DFT results

DFT (r2SCAN) gives Ti<sub>i</sub><sup>0</sup> in Ti<sub>3</sub>SiO<sub>8</sub> (Cm) (36-atom supercell) a largest displacement magnitude among host-lattice atoms of 0.569 Å.
SOGGA11 gives Cd<sub>Ga</sub> in ordered In<sub>0.5</sub>Ga<sub>0.5</sub>S (I4/mcm) (1 out of 8) (remark: doubtful: it includes the strain energy of another functional's geometry) a substitutional energy of 0.64 eV.